Simulation summary

ScAl₂Si₂ (P-3m1) | r2SCAN | density of states within about 0.2 eV of the Fermi level: 0.344 states/eV per atom | Drude plasma energy (mean over directions): 4.541 eV | Drude plasma energy (in the basal plane): 5.476 eV | Drude plasma energy (along c): 1.375 eV | resistivity times mean free path, ρλ (mean over directions): 17.00 10⁻¹⁶ Ω m² | resistivity times mean free path, ρλ (in the basal plane): 11.84 10⁻¹⁶ Ω m²
thortveitite-type Sc₂Ge₂O₇, (100) in-plane biaxial strain of -3% | DD-RSH-CAM | calculated smallest direct gap: 8.000 eV